Calculated properties

Q: What does HSE give for a neutral calcium self-interstitial in CaGa4O8Sr (Imm2) (28-atom simulation cell)?
A: The greatest distance moved by any host atom is 1.883 angstrom.

Task: estimate the HSE result for a neutral vacant copper site (site 1 of 2) in Cu3La4O4S4 (Fmm2) (30-atom simulation cell, with respect to the elemental phases) (remark: doubtful: it includes the strain energy of another functional's geometry).
Answer: formation enthalpy 1.6 eV

Q: What does r²SCAN give for a (101)-oriented film of AgPt4 (film thickness ~10 Å, {531}-oriented with respect to the parent cubic axes, Ni in place of the outermost Pt)?
A: The net magnetization is 0.3 Bohr magnetons per atom.

Q: What does MACE-MPA-0 (machine-learned potential) give for P2PdRhSr (I-4m2)?
A: The frequency of the lowest Γ-point optical mode (negative values denote imaginary frequencies) is 67.65 cm^-1.

Q: What does r²SCAN give for the (100) surface plane of LaMgSn (I4/mmm) (9.1 Å thick)?
A: The average nearest-neighbor distance ⟨dNN⟩ is 3.128 angstrom, the geometric slab thickness excluding atomic radii is 6.969 angstrom and the minimum nearest-neighbour distance is 3.041 angstrom.

Task: estimate the AM05+U result for SrSiO3 (P-1).
Answer: calculated largest eigenvalue gap in the neighborhood of the Fermi level 4.599 eV and calculated energy gap between occupied and unoccupied states 4.599 eV

Q: What does optB88-vdW give for a neutral barium antisite on the bismuth site in AgBaBiS3 (P21/m) (24-atom simulation cell)?
A: The calculated largest eigenvalue gap in the neighborhood of the Fermi level is 1.452 eV and the calculated energy gap between occupied and unoccupied states is 0.000 eV.

Q: What does GGA-PBEsol give for PtSSeSnTe4Zr (Cm)?
A: The E_form is -0.5 eV per atom.

Task: estimate the GGA-PBEsol result for lithium incorporated on the magnesium sublattice in Al7Ba3Mg2 (C2/m) (1 of 6 replaced).
Answer: DOS within ~0.4 eV of EF 0.446 states/eV per atom

Q: What does v2-sregTM give for the (110) surface plane of InTi3 (Fm-3m) (4.6 Å thick) (remark: doubtful: the cells may differ in a second way, such as a distortion that only some of them made, so their differences needn't come from the stated change)?
A: The net magnetization is 0.0 Bohr magnetons per atom.

Q: What does PET-OMat-S (machine-learned potential) give for AuIn (P63/mmc)?
A: The mean atomic volume is 24 Å3/atom.

Q: What does PET-OMAD-S (machine-learned potential) give for Al4Ga2Pd3Ru3 (C2/m)?
A: The mean atomic volume is 14 Å3/atom.

Q: What does HSE give for a (100)-oriented film of Al2Ga2Mn3 (around 8 Å in thickness, indices relative to the ordered structure's axes, outermost Al exchanged for Sn)?
A: The DOS within ~0.2 eV of EF is 0.341 states/eV per atom, the spin polarization P close to the Fermi level is -16.33 % and the largest atomic spin magnetic moment is 3.727 Bohr magnetons.

Task: estimate the r²SCAN result for Ba2SrSnO (P4/mmm) (remark: doubtful: two programs disagree under PBEsol).
Answer: length of lattice vector a 5.429 angstrom and mean nearest-neighbour (NN) distance of barium for a coordination number of 2 2.715 angstrom

Task: estimate the r²SCAN result for the (11-20) surface of SrMgPd2 (R-3m) (6.8 Å film).
Answer: calculated electronic band gap 0.0 eV

Q: What does r²SCAN give for In6PSb5 (C2)?
A: The E_form is -0.2 eV per atom.